1. bare, unpassivated NiSi(010) (space group No. 62, Pnma setting, b shortest), surface Ni atom (bonded to 3 Si, and to O of the adsorbate; level with the adsorbate-free surface's top heavy atom; one of 2 alike) beside reacted O3 (split into O (on Si) and 2 × O (on Ni and Si)), coverage 0.89 per nm²: RPBE ΔSCF on r2SCAN+rVV10 geometries (remark: its lab check passed, but had no case like this; the thin slab distorts; the surface is metastable, as it has a lower form; other products may be lower) Ni 2p3/2 relative binding energy (substrate line set to zero) -1.16 eV